First-principles data

crystal & space group & case & theory & result \\
\hline
ZrScSrAs$_3$ & P2$_1$/m & - & SCAN & density 5.31 g/cm³; states at Fermi level 0.14 per eV per atom \\
VTa$_2$O$_6$ & P4$_2$/mnm & start: HSE06 & G0W0@HSE06 & band gap by G0W0 from HSE06 1.50 eV; least direct gap within one spin by G0W0 from HSE06 1.50 eV; splitting of the conduction edge between the spins by G0W0 from HSE06 0.00 eV; splitting of the valence edge between the spins by G0W0 from HSE06 0.00 eV \\
ZnNi3S4 & C2 & - & r2SCAN+rVV10 & calculated band gap 0.2 eV \\
K$_2$FrAs & Fm$\bar{3}$m & - & DFT-PBEsol & calculated least direct gap 0.56 eV \\
NiAs-type VTe & P63/mmc & - & hybrid DFT (HSE06) & magnetic moment 0.0 μB/atom \\
Zn2GeS4 & I-4 & - & G0W0@r2SCAN & calculated excess of the least direct gap over the band gap by G0W0, before the exciton 0.00 eV \\
Rb$_3$SeS$_2$ & Immm & - & DD-RSH-CAM with spin-orbit coupling & calculated excess of the least direct gap over the band gap by DD-RSH-CAM 0.23 eV \\
Ni9Ge & Cmmm & (001) surface & DFT (r2SCAN) & surface energy 2.4 J/m2 \\